Calculated properties

Task: estimate the RPBE result for Sc at the Mo Σ3 (112) symmetric tilt GB with [1-10] tilt axis (bcc) (area per solute atom of 0.73 nm²) (remark: the same calculation in r2SCAN missed its lab check).
Answer: solute segregation energy to the lowest-energy site from a substitutional site in bulk Mo (negative if bound) 0.01 eV

Q: What does r²SCAN give for Ta at the Mo(110)/TiN(001) coincidence interface (interfacial solute density of one atom per 0.84 nm², 12:10 surface cells in coincidence at 26.2°, TiN side strained by -1.9% and -4.1%) (remark: not checked against measurements; an idealized interface, with no sites tried inside the TiN)?
A: The solute segregation energy to the lowest-energy site from a substitutional site in bulk Mo (negative if bound) is -0.03 eV.

Q: What does r²SCAN give for Cl segregant at the coincidence interface between Mo(110) and β-Si3N4(0001) (solute in place of Mo, 0.5 Å away from the interface plane, areal density one solute per 1.05 nm², 15:2 cell matching, rotation angle 19.5°, Si3N4 in-plane strains of 3.6% and 1.5%) (remark: not checked against measurements; an idealized interface, with no sites tried inside the Si3N4)?
A: The E_seg relative to a substitutional site in bulk Mo (negative if bound) is -2.30 eV.